Calculated properties

formula & symmetry & case & theory & result \\
\hline
IrRh$_5$As$_3$(103) surface & I$\bar{4}$m2, No. 119 & slab: large & the study of adsorption in BEEF-vdW (on RPBE's structures) & spread of the adsorption energy of H over BEEF-vdW's ensemble 0.13 eV; spread of the adsorption energy of S over BEEF-vdW's ensemble 0.17 eV; spread of the adsorption energy of H less that of S over BEEF-vdW's ensemble 0.11 eV \\
Zr$_{28}$Ti$_8$In$_8$Pb$_5$SnC$_{20}$Bi$_6$Te(001) surface & Cm, No. 8 & - & the study of adsorption in BEEF-vdW (on RPBE's structures) & spread of the adsorption energy of H over BEEF-vdW's ensemble 0.12 eV; spread of the adsorption energy of OH over BEEF-vdW's ensemble 0.20 eV \\
In$_2$Pd$_6$B(111) surface & Fm$\bar{3}$m, No. 225 & slab: large & the study of adsorption in BEEF-vdW (on RPBE's structures) & spread of the adsorption energy of H over BEEF-vdW's ensemble 0.10 eV; spread of the adsorption energy of CO over BEEF-vdW's ensemble 0.18 eV; spread of the adsorption energy of H less that of CO over BEEF-vdW's ensemble 0.12 eV \\
hexagonal Ni$_3$N(11$\bar{2}$1) surface & - & - & the study of adsorption in BEEF-vdW (on RPBE's structures) & spread of the adsorption energy of H over BEEF-vdW's ensemble 0.09 eV \\